Simulation summary

r2SCAN+rVV10 gives LaTe in P63/mmc a band centre from the Fermi level (filled shells, Te 5p) of -3.85 eV.